DFT-r2SCAN gives Pd2Au7 (P-31m) a magnetic moment of 0.00 Bohr magnetons per atom.

DFT-r2SCAN gives Cu2PdTi2 (Immm) a theoretical band gap of 0.00 eV.

PBE0 gives Al8CoBe8Si7N24 (P1) a theoretical band gap of 3.04 eV.

DFT-r2SCAN predicts that Zr2Se (Pnma) has a magnetic moment of 0.00 Bohr magnetons per atom.